Simulation summary

With r²SCAN+rVV10, we obtain for a vacuum-separated Hf₀.₅Zr₀.₅O₂ (110) slab containing 8 cation planes and constructed from the non-centrosymmetric orthorhombic structure (space group Pca2_1) (P ∥ c, alt. Hf/Zr planes, O swapped for NH on both sides, 3 per side per 37 Å²) (remark: not checked against measurements) an interlayer relaxation between cation layers 1 and 2 relative to the bulk (numbered from the surface, averaged over both faces) of -5.8 %, an interlayer relaxation between cation layers 2 and 3 relative to the bulk (numbered from the surface, averaged over both faces) of -0.8 %, an interlayer relaxation between cation layers 3 and 4 relative to the bulk (numbered from the surface, averaged over both faces) of 2.3 % and an interlayer relaxation between cation layers 4 and 5 relative to the bulk (numbered from the surface, averaged over both faces) of -0.9 %. Calculations on a Pbcn HfO₂ (100) slab in vacuum (6 cation layers) (Miller indices referred to a 4.9 × 5.7 × 5.2 Å cell, 2 H₂O adsorbed per 30 Å² surface cell on each side) with r²SCAN+rVV10 (remark: not checked against measurements) yield an interlayer relaxation between cation layers 1 and 2 relative to the bulk (numbered from the surface, averaged over both faces) of 0.4 %, an interlayer relaxation between cation layers 2 and 3 relative to the bulk (numbered from the surface, averaged over both faces) of 0.0 % and an interlayer relaxation between cation layers 3 and 4 relative to the bulk (numbered from the surface, averaged over both faces) of 0.1 %. With r²SCAN+rVV10, we obtain for a free-standing (010) film of 6 cation layers cut from monoclinic (P21/c) ZrO2 (with 1 HF taken up on each face per 27 Å² cell) (remark: not checked against measurements) an interlayer relaxation between cation layers 1 and 2 relative to the bulk (numbered from the surface, averaged over both faces) of 0.1 %, an interlayer relaxation between cation layers 2 and 3 relative to the bulk (numbered from the surface, averaged over both faces) of 0.4 % and an interlayer relaxation between cation layers 3 and 4 relative to the bulk (numbered from the surface, averaged over both faces) of -0.1 %. Calculations on a free-standing (11-20) film of 8 cation layers cut from wurtzite (P63mc) ZnO (bare) with r²SCAN+rVV10 (remark: this method missed its lab check) yield an interlayer relaxation between cation layers 1 and 2 relative to the bulk (numbered from the surface, averaged over both faces) of -17.4 %, an interlayer relaxation between cation layers 2 and 3 relative to the bulk (numbered from the surface, averaged over both faces) of 4.8 %, an interlayer relaxation between cation layers 3 and 4 relative to the bulk (numbered from the surface, averaged over both faces) of -2.1 % and an interlayer relaxation between cation layers 4 and 5 relative to the bulk (numbered from the surface, averaged over both faces) of 1.8 %. With r²SCAN+rVV10, we obtain for a freestanding 8-cation-layer (2̄01) slab cleaved from bulk C2/m β-Ga₂O₃ (clean slab, indexed to a 12.2 × 3.0 × 5.8 Å bulk cell) (remark: this method missed its lab check) an interlayer relaxation between cation layers 1 and 2 relative to the bulk (numbered from the surface, averaged over both faces) of -26.6 %, an interlayer relaxation between cation layers 2 and 3 relative to the bulk (numbered from the surface, averaged over both faces) of 5.9 %, an interlayer relaxation between cation layers 3 and 4 relative to the bulk (numbered from the surface, averaged over both faces) of 0.2 % and an interlayer relaxation between cation layers 4 and 5 relative to the bulk (numbered from the surface, averaged over both faces) of -0.7 %. With r²SCAN+rVV10, we obtain for a freestanding (110)-oriented film of rocksalt AlN (Fm-3m, 7 cation layers thick) (bare surfaces) (remark: this method missed its lab check) an interlayer relaxation between cation layers 1 and 2 relative to the bulk (numbered from the surface, averaged over both faces) of -15.2 %, an interlayer relaxation between cation layers 2 and 3 relative to the bulk (numbered from the surface, averaged over both faces) of 8.1 % and an interlayer relaxation between cation layers 3 and 4 relative to the bulk (numbered from the surface, averaged over both faces) of -1.9 %.